Within HSE, a Rh substitutional on Zr (Rh_Zr) in monoclinic zirconium oxide (charge +1, spin 1, about C1 symmetry, nucleus: Zr with 7 O at 2.03 to 2.32 Å, 3.45 Å from the atom with the most spin) (remark: hardly checked against measurements for such a metal; the isotropic part is numerically unsure by about 3 MHz; the isotropic part lacks core polarization) is found to have a ⁹¹Zr hyperfine interaction tensor eigenvalue closest to zero of -3.06 MHz, an intermediate-magnitude principal value of the ⁹¹Zr hyperfine tensor of -3.24 MHz and a largest-magnitude principal value of the ⁹¹Zr hyperfine tensor of -5.30 MHz.
The reaction 1/2 Cl2(g) → Cl(surface) on initially clean Rh(111) after adsorption of 4.0 Cl atoms per nm² (in-plane supercell area: 0.75 nm2) was studied in r2SCAN+rVV10 (remark: this method missed its lab check; r2SCAN+rVV10's magnetism here may be an artefact), where its average reaction energy from zero to this coverage equals -2.44 eV and its avg. reaction energy, initial coverage 1.3 nm⁻², final coverage as stated equals -2.44 eV.
Within r²SCAN, As on Ge's site next to a vacancy of Ge in diamond-cubic Ge in Fd-3m (at the measured lattice, charge -1, atom: Ge with 3 Ge at 2.45 to 2.46 Å and 1 As at 2.48 Å, 2.5 Å from the defect) (remark: the ground state's spin is unsure) is found to have a QTAIM atomic charge of Ge in the ground state of 0.09 e and a Bader charge difference Δq of Ge (defective minus pristine crystal) of 0.09 e.
the gas-phase dissociation Cr(CO)5(PF3)⁻ → Cr(CO)5 + PF3⁻ was studied in ωB97M-V//ωB97X-D3(BJ) (remark: not checked against measurements), where its E_diss at 0 K equals 2.49 eV.